First-principles data

r2SCAN predicts that the (110) surface of Nb2Cr2CN [P4mm] (8.6 Å film) has a mean density of states in a window of roughly ±0.2 eV centred on E<sub>F</sub> of 0.552 states/eV per atom.
BLYP+SOC predicts that cubic W [Im-3m, No. 229] has a mean density of states in a window of roughly ±0.2 eV centred on E<sub>F</sub> of 0.441 states/eV per atom and an average Fermi velocity of 8.104 10⁵ m/s.
PBE+D3 gives trigonal ordered In<sub>0.5</sub>Ga<sub>0.5</sub>As<sub>0.5</sub>Sb<sub>0.5</sub> [P3m1, No. 156] a mean density of states in a window of roughly ±0.2 eV centred on E<sub>F</sub> of 0.106 states/eV per atom.
PBE predicts that hexagonal ordered Hf<sub>0.5</sub>Zr<sub>0.5</sub>N(11-20) [P-6m2, No. 187] (film thickness 6.3 Å) has a mean density of states in a window of roughly ±0.2 eV centred on E<sub>F</sub> of 0.557 states/eV per atom.
PBE predicts that tetragonal Ca<sub>3</sub>Cu<sub>2</sub>O<sub>4</sub>Cl<sub>2</sub>(101) [I4/mmm, No. 139] (film thickness 11.5 Å) (remark: doubtful) has a mean density of states in a window of roughly ±0.2 eV centred on E<sub>F</sub> of 0.201 states/eV per atom.
PBE gives rhombohedral CoCu(11-20) [R-3m, No. 166] (film thickness 6.1 Å) a mean density of states in a window of roughly ±0.2 eV centred on E<sub>F</sub> of 0.908 states/eV per atom, a spin polarization around the Fermi energy of -66.61 % and a maximum spin magnetic moment on a single atom of 1.790 μB.
r2SCAN gives the (110) surface of Pt2Pd4GeSi2 [Amm2] (6.9 Å film) a mean density of states in a window of roughly ±0.2 eV centred on E<sub>F</sub> of 0.297 states/eV per atom.
PBE predicts that a thin (010)-oriented layer of ZrSi (≈10-Å-thick layer) (remark: doubtful) has a mean density of states in a window of roughly ±0.2 eV centred on E<sub>F</sub> of 0.378 states/eV per atom.